Computed values

ordered Si0.125Ge0.875 in R3
functional: DFT-LDA
DOS within ~0.4 eV of EF: 0.108 states/eV per atom
alloy formation energy referenced to the R-3 phases of germanium and silicon: 8.570 meV atom⁻¹

ordered Si0.5Sn0.5 in P3m1
functional: DFT (PBE)
DOS within ~0.4 eV of EF: 0.159 states/eV per atom